Calculated properties

1. Au2AgPd5In2 intermetallic (space group Pm): LAK (remark: doubtful: it includes the strain energy of another functional's geometry) enthalpy of formation -0.10 eV atom⁻¹
2. GeSiO4 (space group Cmmm), (100) surface, 12.1 Å film: rigid-ion Morse (force field) surface energy γ 1.97 J/m²